## hydroxylated α-cristobalite SiO2(101) (single silanols, 4.9 OH/nm²), O atom (in C3H7Cl3MoO; bonded to C and Mo) of the adsorbed product of the step O-MoCl4* + iPrOH → O-MoCl3(OiPr)* + HCl (earlier: MoCl5 binds at O-H and loses Cl as HCl), coverage 0.61 per nm²
HSE06 ΔSCF on r2SCAN+rVV10 geometries results
remark: its lab check passed, but had no case like this; the product may have lower forms
E_B(O 1s) (adsorbate-free surface E_vac = 0, calibrated to one experimental line): 537.84 eV
binding energy offset of the oxygen 1s photoemission peak from the substrate's own peak: -0.11 eV